AlNb2Ta [P4/mmm], (110) surface plane, 7.2 Å film | optPBE-vdW (remark: doubtful: it includes the strain energy of another functional's geometry) | surface energy: 2.22 J/m²
ZrS [I41md], Sn_Zr defect, 1 in 18 | DFT (r2SCAN) | substitution energy: 4.18 eV
RhMoZr6 [I4/mmm], (100) surface plane, 9.3 Å film | DFT (PBEsol) | work function: 4.04 eV
ZnBeSe2 [Pna21], Bi_Se defect (site 1 of 2), 1 in 16 | PET-OMat-S (machine-learned potential) | substitution energy: 3.28 eV
PdTa [P4/mmm], neutral V_Pd defect, 32-atom cell | DFT (r2SCAN) | density of states within about 0.4 eV of the Fermi level: 0.713 states/eV per atom
ordered WS1.5Te0.5 [C2/m], two-dimensional structure, 1 layer | rev-vdW-DF2 | hole mass (harmonic mean over directions): 0.522 m_e
RuO3 [P6322] | hybrid DFT (HSE06) | calculated band gap: 0.00 eV
AuHf4S8 [F-43m], (001) surface plane, 10.4 Å film | MS-PBEl | work function: 4.51 eV
In4IrSr [Pmma] | vdW-DF2 | formation energy: -0.29 eV per atom
Cd3Zn4Te7 [P1], Bi substituting for Cd (site 2 of 3), 1 in 6 | hybrid DFT (HSE06) | calculated widest gap near the Fermi level: 0.832 eV | calculated gap between filled and empty levels: 0.000 eV
RuTi3 [P4/mmm], (110) surface plane, 8.6 Å film | DFT (r2SCAN) | mean distance to the nearest neighbour: 2.594 Å | distance between the film's outermost nuclei: 6.397 Å | shortest distance between two atoms: 2.543 Å
Ca2Rh3P [R-3m] | OFR2 | density of states within about 0.4 eV of the Fermi level: 0.499 states/eV per atom
ordered InTe0.125S0.25Se0.625 [Pm] | r2SCAN+D3(BJ) | mean electron effective mass: 0.13 electron masses
Hf2ZrFe9 [R-3m], Mo substituting for Zr, 1 in 4 | DFT (r2SCAN) | density of states within about 0.4 eV of the Fermi level: 0.546 states/eV per atom | spin polarisation near the Fermi level: -12.60 % | net spin moment of the cell: 73.75 μB | largest spin moment on one atom: 2.640 μB
Al4IrEuSi2 [P4/mmm], Rh_Ir defect, 1 in 4 | v2-sregTM | density of states within about 0.4 eV of the Fermi level: 0.564 states/eV per atom | spin polarisation near the Fermi level: 56.71 % | net spin moment of the cell: 27.21 μB | largest spin moment on one atom: 6.448 μB
AgAuSr [Pnma], (110) surface plane, 6.0 Å film | DFT (PBEsol) | work function: 3.52 eV